Calculated properties

compound & system & theory & remark & calculated bandgap shift upon doping, measured between the host-like band edges [eV] \\
\hline
Sb-site-doped InSb (F-43m) with 2.3×10²⁰ C atoms per cm³ (1.56% of that sublattice) & periodically repeated neutral impurity, at the pure host's r2SCAN+rVV10 lattice constants, SOC not included & LAK on r2SCAN geometries & the same calculation in HSE06 missed its lab check & -0.140 \\
F_O-doped Zn2SnO4 (P4122) at 6.25% site fraction, 3.1×10²¹ F/cm³ & supercell with periodic neutral dopants, first shell 3 Zn and 1 Sn, lattice vectors of the undoped host (r2SCAN), local symmetry 1, scalar-relativistic (no SOC) & LAK on r2SCAN geometries & the same calculation in HSE06 missed its lab check; another form is close in energy, and other methods may prefer it & -0.214 \\
InP (F-43m) at 6.25% Sb occupancy of the P site (1.2×10²¹ Sb atoms per cm³) & periodically repeated neutral impurity, at the pure host's r2SCAN+rVV10 lattice constants, SOC not included & LAK on r2SCAN geometries & the same calculation in HSE06 missed its lab check & -0.082 \\
GaAs (F-43m) at 6.25% Ca occupancy of the Ga site (1.4×10²¹ Ca atoms per cm³) & neutral dopants in a periodic supercell, undoped r2SCAN lattice parameters, without SOC & HSE06 on r2SCAN geometries & this method missed its lab check & 0.046 \\
Zn-site-doped ZnTe (F-43m) with 5.6×10²⁰ Al atoms per cm³ (3.12% of that sublattice) & periodically repeated neutral impurity, at the pure host's r2SCAN+rVV10 lattice constants, SOC not included & TASK on r2SCAN geometries & the same calculation in HSE06 missed its lab check & -0.024 \\
heavily beryllium-doped 3C-SiC (F-43m, doping concentration 3.0×10²¹ cm⁻³, 6.25% Si-site substitution) & neutral dopants in a periodic supercell, lattice constants fixed at the undoped r2SCAN values, -43m site symmetry, without SOC & TASK on r2SCAN geometries & the same calculation in HSE06 missed its lab check; another form is close in energy, and other methods may prefer it & -0.024 \\
Zn2SnO4 (P4122) with In on 6.25% of the Zn sites (1.5×10²¹ cm⁻³) & periodic array of neutral dopants, site beside 6 O, at the undoped r2SCAN lattice, site symmetry 2, no spin-orbit coupling & r²SCAN & the same calculation in HSE06 missed its lab check; another form is close in energy, and other methods may prefer it & -0.058 \\
AlSb (F-43m) at 6.25% Be occupancy of the Al site (1.1×10²¹ Be atoms per cm³) & periodically repeated neutral impurity, at the pure host's r2SCAN+rVV10 lattice constants, SOC not included & TASK on r2SCAN geometries & the same calculation in HSE06 missed its lab check & -0.038 \\
heavily Ge-doped ZnO (P6₃mc) at a doping level of 8.8×10²⁰ cm⁻³ (2.08% of Zn replaced) & neutral dopants in a periodic supercell, lattice constants fixed at the undoped r2SCAN values, 3m site symmetry, without SOC & HSE06 on r2SCAN geometries & this method missed its lab check & -0.276 \\
substitutionally I-doped w-CdS (P6_3mc), I on 6.25% of the S sites, 1.2×10²¹ cm⁻³ & periodically repeated neutral impurity, at the pure host's r2SCAN+rVV10 lattice constants, SOC not included & HSE06 on r2SCAN geometries & this method missed its lab check & -0.144 \\
Si-site-doped SiGe (F-43m) with 7.3×10²⁰ Be atoms per cm³ (3.12% of that sublattice) & ordered alloy, neutral dopants in a periodic supercell, undoped r2SCAN lattice parameters, without SOC & r²SCAN & the same calculation in HSE06 missed its lab check & -0.082 \\
Zn-site-doped ZnSe (F-43m) with 3.4×10²⁰ Al atoms per cm³ (1.56% of that sublattice) & neutral dopants in a periodic supercell, undoped r2SCAN lattice parameters, without SOC & LAK on r2SCAN geometries & the same calculation in HSE06 missed its lab check & -0.011 \\
rutile GeO2 (P42/mnm) with Si on 2.08% of the Ge sites (7.5×10²⁰ cm⁻³) & periodic array of neutral dopants, at the undoped r2SCAN lattice, no spin-orbit coupling & LAK on r2SCAN geometries & the same calculation in HSE06 missed its lab check & -0.004 \\
Ge-site-doped SiGe (F-43m) with 7.3×10²⁰ Cd atoms per cm³ (3.12% of that sublattice) & ordered alloy, neutral dopants in a periodic supercell, undoped r2SCAN lattice parameters, without SOC & TASK on r2SCAN geometries & the same calculation in HSE06 missed its lab check & -0.296 \\
Sb-doped 2H-MoS2 (P63/mmc, 6.25% of S sites substituted, 2.3×10²¹ cm⁻³) & layered bulk, neutral dopants in a periodic supercell, undoped r2SCAN+rVV10 lattice parameters, without SOC & r2SCAN on r2SCAN+rVV10 geometries & not checked against measurements; its carriers are neither clearly free nor bound & -0.172 \\
Be-doped Si3Ge (P-4m2, 6.25% of Ge sites substituted, 7.5×10²⁰ cm⁻³) & ordered alloy, neutral dopants in a periodic supercell, undoped r2SCAN lattice parameters, without SOC & HSE06 on r2SCAN geometries & this method missed its lab check & -0.125 \\
Fd-3m Si with [O_Si] = 1.5×10²¹ cm⁻³ (3.12% of lattice sites) & neutral dopants in a periodic supercell, undoped r2SCAN lattice parameters, C2v site symmetry, without SOC & r²SCAN & not checked against measurements; the host is distorted throughout the cell; other states lie between the host-like edges & 0.182 \\
substitutionally Cl-doped w-CdSe (P6_3mc), Cl on 6.25% of the Se sites, 1.1×10²¹ cm⁻³ & periodically repeated neutral impurity, at the pure host's r2SCAN+rVV10 lattice constants, SOC not included & r²SCAN & the same calculation in HSE06 missed its lab check & -0.100 \\
4H-SiC (P63mc) with a substitutional V concentration of 1.3×10²¹/cm³ (2.78% of C lattice sites) & neutral dopants in a periodic supercell, hexagonal site with 4 Si neighbours, lattice fixed at the undoped host's r2SCAN values, site symmetry m, without spin-orbit coupling & r²SCAN & not checked against measurements; another form is close in energy, and other methods may prefer it; other states lie between the host-like edges & 0.072 \\
Ti-doped 2H-MoS2 (P63/mmc, 12.5% of Mo sites substituted, 2.3×10²¹ cm⁻³) & layered bulk, neutral dopants in a periodic supercell, undoped r2SCAN+rVV10 lattice parameters, without SOC & r2SCAN on r2SCAN+rVV10 geometries & the same calculation in HSE06 missed its lab check & -0.286 \\
MgZnO2 (Pmc21) with Cl on 1.56% of the O sites (6.6×10²⁰ cm⁻³) & ordered alloy, periodic array of neutral dopants, site beside 2 Mg and 2 Zn, at the undoped r2SCAN lattice, site symmetry m, no spin-orbit coupling & r²SCAN & the same calculation in HSE06 missed its lab check; another form is close in energy, and other methods may prefer it & 0.025 \\
heavily C-doped InN (P6₃mc) at a doping level of 4.5×10²⁰ cm⁻³ (1.39% of In replaced) & periodic neutral doping, host r2SCAN lattice, single mirror plane at the site, without spin-orbit coupling & TASK on r2SCAN geometries & the same calculation in HSE06 missed its lab check & -0.012 \\
In-site-doped InSb (F-43m) with 4.5×10²⁰ Sn atoms per cm³ (3.12% of that sublattice) & periodically repeated neutral impurity, at the pure host's r2SCAN+rVV10 lattice constants, SOC not included & LAK on r2SCAN geometries & the same calculation in HSE06 missed its lab check & -0.078 \\
In2O3:B (Ia-3, [B] = 9.5×10²⁰ cm⁻³, 3.12% of In sites) & neutral dopants periodically arranged on sites of symmetry 1 with 6-fold oxygen coordination, undoped lattice constants from r2SCAN, SOC omitted & r²SCAN & the same calculation in HSE06 missed its lab check; another form is close in energy, and other methods may prefer it; other states lie between the host-like edges & 0.016 \\